compound	case	functional	remark	result
GaAlAs₂ in the P-4m2 structure with 6.25% substitution of Al by Zn (6.8×10²⁰ cm⁻³)	ordered alloy, periodic array of neutral dopants, at the undoped r2SCAN lattice, no spin-orbit coupling	TASK on r²SCAN geometries	not checked against measurements	zone-folding-corrected Fermi velocity ratio v_F(doped)/v_F(undoped band) 0.99; spectral weight of the unfolded band at the Fermi surface 91 %; Zn band character at E_F 3.0 %; host band weight on the substitution site before doping (at the Fermi surface) 0.5 %
SrTiO₃ in the cubic Pm-3m structure with 4.17% of the O atoms replaced by Cl (2.1×10²¹ cm⁻³)	periodic array of neutral dopants, at the undoped r2SCAN lattice, no spin-orbit coupling	LAK on r²SCAN geometries	not checked against measurements; forms that distort the whole host were lower	zone-folding-corrected Fermi velocity ratio v_F(doped)/v_F(undoped band) 1.02; spectral weight of the unfolded band at the Fermi surface 91 %; Cl band character at E_F 0.9 %; host band weight on the substitution site before doping (at the Fermi surface) 0.1 %